When a substitutional Ir impurity at the Ga site in InGaZnO₄ (P2/m) (Ga and Zn ordered in rows, charge +2, atom: Ga with 5 O at 1.86 to 2.39 Å, 3.2 Å from the defect) is calculated with r2SCAN ΔSCF (remark: such values missed their lab check, which had only other elements), the ΔBE(Ga 2p) vs. defect-free bulk is 0.87 eV, the initial-state Ga 2p binding-energy shift with respect to the pristine crystal is 0.94 eV and the final-state contribution to the Ga 2p core-level shift relative to the perfect crystal is -0.07 eV.